Computed values

trigonal ZrTe2(0001)/Nowotny–Juza LiZnP(110) interface by r²SCAN+rVV10 (remark: this method failed a lab check: work of separation) -> work of separation 0.33 J/m²
FeSi-type PdGa(110)/chalcopyrite CuInTe2(110) interface by r²SCAN+rVV10 (remark: this method failed a lab check: work of separation) -> work of separation 1.30 J/m²
hexagonal Zr(10-11)/cubic LuNiSb(110) interface by r²SCAN+rVV10 (remark: this method failed a lab check: work of separation) -> work of separation 2.83 J/m²
Cd(0001)/LaOBr(001) by r²SCAN+rVV10 (remark: this method failed a lab check: a work of adhesion's change between two substrates) -> work of separation 0.29 J/m², adhesion work (no more than twice the surface energy of the metal) 0.29 J/m², Young contact angle θY 112 degrees
Fm-3m ScSe(100) on P63/mmc Ho(10-10) by r²SCAN+rVV10 -> work of separation 1.45 J/m², minimum interfacial distance 2.78 angstrom, work function of the film minus that of the substrate -0.49 eV
cubic Pd3Sn(100)/orthorhombic NiGe(001) interface by r²SCAN+rVV10 -> work of separation 3.28 J/m², minimum interfacial distance 2.35 angstrom, work function of the film minus that of the substrate 0.42 eV
Fd-3m LaRh2(111) on Im-3m Nb(111) by r²SCAN+rVV10 -> work of separation 3.65 J/m², minimum interfacial distance 2.47 angstrom, work function of the film minus that of the substrate -0.85 eV
P-Ti3AlC(111)/rhombohedral Bi2GeTe4(0001) interface by r²SCAN+rVV10 (remark: this method failed a lab check: work of separation) -> work of separation 2.04 J/m²